DFT results

## 3C-AlN, carriers: holes
a thermal average over PBEsol's bands (fitted to HSE06's, with spin-orbit coupling) results
holes' conductivity mass on HSE06's bands: 1.520 mₑ

## zinc telluride (ZnTe) (F4̄3m), carriers: holes
a thermal average over PBEsol's bands (fitted to HSE06's, with spin-orbit coupling) results
holes' conductivity mass on HSE06's bands: 0.478 mₑ

## Cl3 I1 Pt1 Rb2 (Amm2)
a thermal average over PBEsol's bands (fitted to HSE06's, with spin-orbit coupling) results
holes' conductivity mass on HSE06's bands: 2.787 mₑ

## antifluorite K₂Se (Fm3̄m)
a thermal average over PBEsol's bands (fitted to HSE06's, with spin-orbit coupling) results
holes' conductivity mass on HSE06's bands: 13.253 mₑ

## Ba1 Ga1 O1 Sb1 (Pmn2₁), carriers: holes
a thermal average over PBEsol's bands (fitted to HSE06's, with spin-orbit coupling) results
holes' conductivity mass on HSE06's bands: 0.311 mₑ